Calculated properties

r²SCAN run on langasite-type La3Ga5SnO14 finished: formation enthalpy = -2.65 eV/atom